Computed values

| crystal | system | theory | N 2p contribution to the orbital from which the electron is removed in vertical ionisation [%] | Sc 3d contribution to the orbital from which the electron is removed in vertical ionisation [%] | √⟨r²⟩ of the orbital emptied upon vertical ionization [Å] |
|---|---|---|---|---|---|
| gaseous Sc(NH2)(OEt)2 | name: amidodiethoxoscandium | ωB97M-V//ωB97X-D3(BJ) | 88 | 9 | 1.2 |